According to r2SCAN+rVV10//rev-vdW-DF2, the reaction Al(CH3)Cl2* → Al(CH3)Cl* + Cl* on Mo(110) (remark: the same calculation in rev-vdW-DF2 missed its lab check; no saddle, as the path falls straight to the products; a reactant or product has no intact minimum; further bonds break past the saddle) has an energy of the proposed path's top relative to the gas-phase reactant of -2.75 eV.
According to DFT (LDA), the AbA CaC AcA CbC BcB polytype of 5-layer WS₂ (anion positions in capital letters, lowest atomic plane first) (remark: not checked against measurements) has a spacing between the facing atomic planes of layers 1 and 2 (from the bottom) of 2.938 Å, a spacing between the facing atomic planes of layers 2 and 3 (from the bottom) of 2.953 Å, a spacing between the facing atomic planes of layers 3 and 4 (from the bottom) of 2.941 Å and a spacing between the facing atomic planes of layers 4 and 5 (from the bottom) of 2.947 Å.
According to r2SCAN+rVV10, the reaction ethanedithiol → C2H5S2* + H* (by S-H scission; ethanedithiol = 1,2-ethanedithiol) on amorphous Al₂O₃ film surface with an areal OH density of 7.2/nm² (cell footprint 1.11 nm²) (remark: not checked against measurements; one patch of a glass that a learned potential made; the slab has a lower form) has a reaction energy (from the separated reactants to the adsorbed products) of -0.82 eV.
At the HSE06 on r2SCAN+rVV10 geometries level, Al₀.₆₇Sc₀.₃₃N, layered hexagonal, buckling suppressed by constraint, La dopant on 12.5% of cation sites (fully relaxed Al₂₆Sc₁₆La₆N₄₈ supercell, one special quasi-random structure) (remark: not checked against measurements) shows a highest filled level relative to the wurtzite phase's (aligned at the anions) of 0.61 eV and a lowest empty level relative to the wurtzite phase's (aligned at the anions) of -0.71 eV.
According to DD-PBE0 on HSE06 geometries, a vacancy of Hf in HfZrO4 [Pc] (polar orthorhombic phase, Hf and Zr in alternate (001) planes, charge -3, spin 1/2, about C1 symmetry, nucleus: Zr with 7 O at 2.03 to 2.31 Å, 4.14 Å from the atom with the most spin) (remark: this charge is never the stable one; the isotropic part is numerically unsure by about 3 MHz; the isotropic part lacks core polarization) has an isotropic ⁹¹Zr hyperfine coupling a of -16.1 MHz.
According to r2SCAN+rVV10, single Sb atom on freestanding monolayer 1H-MoS₂ with one Mo and its six coordinating S atoms removed (remark: not checked against measurements; the empty opening is metastable; the atom falls into the opening, which then holds it; leaving the opening costs more) has a barrier to pass through the sheet from where it lands of 0.00 eV.
According to HSE06-D3(BJ)//r2SCAN+rVV10, the ligand transfer F* + Si(CH3)4 → CH3* + SiF(CH3)3, which hands CH3 to a top Zr atom (originally bonded to 5 F and 3 O) on fluorinated m-ZrO₂(1̄11) with 18.0 F/nm² (simulation cell with a 1.33 nm² cross-section parallel to the surface) (remark: r2SCAN+rVV10 missed its lab check on barriers; a higher saddle may lie on the way; a lower path may exist; other bonds change too; the starting site has a lower form; the surface is metastable, as it has a lower form) has an activation barrier (from the adsorbed state) of 1.58 eV, a transition-state energy (relative to the separated reactants) of 1.08 eV and a reverse barrier (from the adsorbed products) of 1.06 eV.
According to r2SCAN+rVV10//rev-vdW-DF2, the reaction star-C4* → CCC* + C* on Si-terminated tetragonal WSi2(112) (star-C4: three bare carbon atoms around a fourth) (remark: the same calculation in rev-vdW-DF2 missed its lab check; the surface itself rearranges) has an activation barrier from the adsorbed reactant of 0.63 eV.